We ran r2SCAN on monoclinic Al$_4$FeMnMo$_6$C$_4$ (Cm, #8) and found that its average distance from Mn to its 3 nearest neighbors is 1.988 Å and its average distance from Fe to its 3 nearest neighbors is 1.945 Å.